hydroxylated α-cristobalite SiO2(101) (4.9 OH/nm², single silanols), etch step (*O)3SiF + HCl(g) + H2O(g) → (*O)2SiClF + *OH + H2O(g) (HCl breaking the Si-O back bond, with H2O as the proton's relay), A_cell = 1.63 nm² by transition-state theory on r2SCAN+rVV10 (remark: this method missed its lab check on barriers; a higher saddle may lie on the way; a proton is already shared or passed in the adsorbed state; the products lie above the transition state) -> log10(k/s⁻¹) for barrier crossing from the adsorbed state at 25 °C -17.7, log10(k/s⁻¹) for barrier crossing from the adsorbed state at 250 °C -4.1